At the LDA on r²SCAN+rVV10 geometries level, a (10-10)-cut slab of B4 (wurtzite, P63mc) ZnO with 6 cationic layers and vacuum on both sides (2×1 cell, bare, doped with 1 Mg for Zn per 34 Å² cell, dopants in the second cation layer) (remark: not checked against measurements) shows a solution energy (taking up rock-salt MgO and giving off wurtzite ZnO) of 0.265 eV per Mg and a dopant-induced shift in the vacuum-level step ΔE_vac (dopant side minus far side) of 0.02 eV.